Calculated properties

Q: What does HSE06 give for HfRhPtGa (#119)?
A: The density of states within about 0.2 eV of the Fermi level is 0.098 states/eV per atom.

Task: estimate the GFN1-xTB (tight binding) result for Nb2S (#129) (remark: doubtful: it relaxed to a cell whose proportions differ from the given one's by over 8%).
Answer: density of states within about 0.2 eV of the Fermi level 1.344 states/eV per atom

Q: What does HLE17 give for L12 MnPt3 ((110) plane strained biaxially by -0.8%)?
A: The density of states within about 0.2 eV of the Fermi level is 0.849 states/eV per atom, the mean Fermi velocity is 4.149 10⁵ m/s, the spin polarisation near the Fermi level is -10.70 % and the largest spin moment on one atom is 4.301 μB.
In experiments on unstrained MnPt3 (Cu3Au type, Pm-3m), the ordered moment is 3.6 μB (for Mn, 77 K, neutron diffraction and magnetization).

Q: What does LDA give for NiAs-type SnCu ((10-10) plane strained biaxially by -2.4%)?
A: The density of states within about 0.2 eV of the Fermi level is 0.324 states/eV per atom and the mean Fermi velocity is 11.63 10⁵ m/s.

Q: What does LDA (VWN) give for YbPdAu4 (#216) (remark: doubtful)?
A: The density of states within about 0.2 eV of the Fermi level is 1.840 states/eV per atom.

Task: estimate the r²SCAN+SOC result for LiCaRuGa3 (#160) ((0001) plane strained biaxially by -0.75%).
Answer: density of states within about 0.2 eV of the Fermi level 0.569 states/eV per atom, energy relative to the unstrained cell 0.921 meV/atom and mean in-plane stress, positive in tension -1.139 GPa

Q: What does BLYP give for Rb2PdF5 (#123) ((100) plane strained biaxially by -2.4%) (remark: doubtful: the average over energy may be far from the value at the Fermi level itself, and can even change the other way)?
A: The density of states within about 0.2 eV of the Fermi level is 0.075 states/eV per atom.

Task: estimate the r2SCAN result for Sc3NiCu2 (#65) (pressurized to 6 GPa).
Answer: density of states within about 0.2 eV of the Fermi level 0.618 states/eV per atom